formula & space group & case & theory & remark & formation energy with the Fermi level at midgap [eV] \\
\hline
K$_2$LiAlH$_6$ & #166 & Al antisite on the Li site, chemical potentials set by the host's decomposition products & r²SCAN with HSE06 band edges & further charges may be stable & 0.92 \\
Mg$_2$SeS & #166 & F at the Se position, growth conditions giving the lowest defect formation energy & r²SCAN with HSE06 band edges & - & 0.31 \\
PrErH2Cl4 & P-6m2 & Er on Pr's site, in equilibrium with the phases into which the crystal would decompose & r²SCAN+rVV10 with HSE06 band edges & Its formation energy is below zero at every Fermi level, so either the crystal takes up this defect in bulk, or a competing phase that would limit it isn't listed & -0.13 \\
Sr3SiO & Pnma & O vacancy, in the growth that favours it most & r²SCAN+rVV10 with HSE06 band edges & further charges may be stable & 0.80 \\
Sr2GeO4 & Fddd & interstitial H, in the growth that favours it most & r²SCAN with HSE06 band edges & further charges may be stable & 0.67 \\
Li$_8$PbO$_6$ & #148 & O monovacancy, growth conditions giving the lowest defect formation energy & r²SCAN with HSE06 band edges & further charges may be stable & 2.18 \\
C$_{12}$H$_{10}$Cl$_2$CsN$_2$O$_4$ & #2 & H monovacancy, 2i site at (0.12, 0.62, 0.37), in equilibrium with the host's decomposition products & r²SCAN+rVV10 with HSE06 band edges & - & 1.55 \\
ZnSiAsP & Cc & O on P's site, in the growth that favours it most & r²SCAN with HSE06 band edges & - & 2.25 \\
InAl2As3 & Cc & Si on Al's site, site 4a at 0.0 0.42 1, in the growth that favours it most & r²SCAN+rVV10 with HSE06 band edges & further charges may be stable & 0.40 \\
gamma-TeO2 & P212121 & Sb on Te's site, in the growth that favours it most & r²SCAN with HSE06 band edges & - & 0.51 \\
NaBH4 & P42/nmc & Mg on Na's site, in equilibrium with the phases into which the crystal would decompose & r²SCAN with HSE06 band edges & further charges may be stable & 0.72 \\
skutterudite IrP3 & Im-3 & As on P's site, in the growth that favours it most & r²SCAN with HSE06 band edges & - & 0.19 \\